Calculated properties

According to DFT-PBEsol, BaBr₂MgS₂Sr (#63) has a Ba₂MgS₂Br₂–Sr₂MgS₂Br₂ mixing energy (I4/mmm endmembers as reference) of 3.517 meV per atom.